When Cr2Rh2N [R-3m, no. 166] is calculated with r²SCAN, the density of electronic states at εF is 0.71 per eV per atom.
When La2RuCu3Sn4 [P-4m2, no. 115] is calculated with r²SCAN, the density of electronic states at εF is 0.39 per eV per atom.
When Sc3CSb [Pm-3m, no. 221] is calculated with r²SCAN, the density of electronic states at εF is 0.59 per eV per atom.
When Y4ScIn [P21/m] is calculated with r²SCAN, the density of electronic states at εF is 0.82 per eV per atom.